DFT results

AgBiPdSe3 [P212121] by r2SCAN+rVV10 → formation energy -0.32 eV per atom
Ba2Ir2ZnSn3 [Cm, no. 8] by DFT-r2SCAN → formation energy -0.54 eV per atom
Sr3La2UAs6 [C2/m] by r2SCAN+rVV10 → formation energy -1.44 eV per atom
Pr2ZnPdO6 [P21/c, no. 14] by DFT-r2SCAN → formation energy -2.36 eV per atom
Rb2UTe2Se [C2/m, no. 12] by r2SCAN+rVV10 → formation energy -1.33 eV per atom
Au2ZnGa2 [P-3m1, no. 164] by DFT-r2SCAN → formation energy -0.17 eV per atom
BaPd2P [I41/amd, no. 141] by r2SCAN+rVV10 → formation energy -0.82 eV per atom
ordered K0.5Li0.5YTe2 [Cmcm, no. 63] by r2SCAN+rVV10 → formation energy -1.57 eV per atom
Tl2YNpO6 [Fm-3m] by DFT-r2SCAN → formation energy -2.43 eV per atom
PbCPH6Cl3 [Pm, no. 6] by r2SCAN+rVV10 → formation energy -0.60 eV per atom
LiCuP4O12 [Cc] by DFT-r2SCAN → formation energy -2.04 eV per atom
Sc6CrTe2 [P-62m, no. 189] by DFT-r2SCAN → formation energy -0.61 eV per atom
NiIrSn4 [P4/mmm, no. 123] by DFT-r2SCAN → formation energy -0.22 eV per atom
Y5Pt4 [Pnma, no. 62] by DFT-r2SCAN → formation energy -1.23 eV per atom
Sc8FeBi2 [Immm, no. 71] by DFT-r2SCAN → formation energy -0.24 eV per atom
C4H7N5O2 [P21/c, no. 14] by r2SCAN+rVV10 → formation energy -0.26 eV per atom
La5Zn2 [Ibam, no. 72] by DFT-r2SCAN → formation energy -0.15 eV per atom
ScRuCuIn [Pmmm, no. 47] by DFT-r2SCAN → formation energy -0.33 eV per atom
FeCo4Ga5 [P4/mmm, no. 123] by DFT-r2SCAN → formation energy -0.15 eV per atom
CsZnScF6 [Imma] by DFT-r2SCAN → formation energy -3.47 eV per atom
Hf8FeCo2 [C2/m] by DFT-r2SCAN → formation energy -0.08 eV per atom
RbPbZnBr5 [C2/c, no. 15] by r2SCAN+rVV10 → formation energy -1.25 eV per atom
Li4MnI6F [F-43m, no. 216] by r2SCAN+U+rVV10 → formation energy -1.29 eV per atom
Cs2Cu3PuCl12 [C2/m] by r2SCAN+U+rVV10 → formation energy -1.43 eV per atom